MgZn<sub>2</sub>WN<sub>4</sub>(1 0 0) [I-42m, No. 121] (11.7 Å thick) was studied in r2SCAN+rVV10+SOC (remark: doubtful: it includes the strain energy of another functional's geometry), where its γ<sub>surf</sub> equals 2.54 J m⁻².
The (0001) surface of Pd3AuBi2Sb6 [R-3] (11.1 Å film) was studied in DFT (PBEsol), where its γ<sub>surf</sub> equals 0.88 J m⁻².
The (101) surface of TiTa [P4/mmm] (10.3 Å film) was studied in WC (remark: doubtful: it includes the strain energy of another functional's geometry), where its γ<sub>surf</sub> equals 2.58 J m⁻².
Within PET-OMAD-S (machine-learned potential), Ti<sub>2</sub>ZnAl<sub>3</sub>(10-10) [P6<sub>3</sub>/mmc, No. 194] (4.4 Å thick) is found to have a γ<sub>surf</sub> of 1.72 J m⁻².
Within PET-OMat-S (machine-learned potential), CeRh<sub>2</sub>Sn<sub>2</sub>(1 0 0) [P4/nmm, No. 129] (6.6 Å thick) is found to have a γ<sub>surf</sub> of 0.89 J m⁻².
Within GAM, K<sub>2</sub>LiGaAs<sub>2</sub>(1 1 0) [Cmce, No. 64] (4.8 Å thick) (remark: doubtful: it includes the strain energy of another functional's geometry) is found to have a γ<sub>surf</sub> of 0.30 J m⁻².
Na<sub>2</sub>LiCoH<sub>6</sub>(1 1 0) [Fm-3m, No. 225] (4.9 Å thick) was studied in r2SCAN meta-GGA, where its γ<sub>surf</sub> equals 0.66 J m⁻².
Tc<sub>2</sub>P<sub>3</sub>(1 0 0) [C2/m, No. 12] (15.3 Å thick) was studied in r2SCAN meta-GGA, where its γ<sub>surf</sub> equals 1.31 J m⁻².
Within PET-OMat-S (machine-learned potential), Sr<sub>2</sub>AsCl(11-20) [R-3m, No. 166] (4.5 Å thick) is found to have a γ<sub>surf</sub> of 0.51 J m⁻².
CoPdNi<sub>5</sub>(11-20) [R3m, No. 160] (5.0 Å thick) was studied in EAM (force field), where its γ<sub>surf</sub> equals 1.93 J m⁻².
Within r2SCAN meta-GGA, the (010) surface of Ga2SSeTe [Cm] (3.9 Å film) is found to have a γ<sub>surf</sub> of 0.27 J m⁻².
Within HSE06 hybrid DFT, bct tin(1 0 1) [I4/mmm, No. 139] (12.8 Å thick) (remark: doubtful: it includes the strain energy of another functional's geometry) is found to have a γ<sub>surf</sub> of 0.35 J m⁻². As measured, Sn (I41/amd) has a mean surface energy of 0.69 J/m².